{"compound": "In4Se3S", "space_group": "P3m1", "method": "r²SCAN+D3(BJ)", "softest optical mode frequency at q = 0 (negative if unstable) [1/cm]": 20.12}
{"compound": "Ru₄GeSi₃", "space_group": "R3", "system": "+2% (0001) biaxial strain", "method": "DFT-r2SCAN", "softest optical mode frequency at q = 0 (negative if unstable) [1/cm]": 146.3}
{"compound": "tetragonal BaTiO₃", "space_group": "P4mm", "system": "uniaxial [001] strain of -3%, laterally clamped", "experimental value": "unstrained BaTiO3 (P4mm): electronic permittivity 5.8 (square of refractive index), refractive index 2.365 (at 546 nm); unstrained BaTiO3 (tetragonal, P4mm): size of the birefringence 0.072 (single crystal, at 546.1 nm)", "method": "DFT-PBE", "softest optical mode frequency at q = 0 (negative if unstable) [1/cm]": -146.9, "mean high-frequency relative permittivity": 6.081, "direction-averaged n(0)": 2.466, "birefringence n∥ − n⊥ relative to the optic axis": -0.172}
{"compound": "Na₃BiO₄", "space_group": "Cmmm", "system": "-2.4% (001) biaxial strain", "method": "DFT-PBE", "remark": "doubtful: the result may have an error that comes from the set-up or the analysis", "softest optical mode frequency at q = 0 (negative if unstable) [1/cm]": -219.4}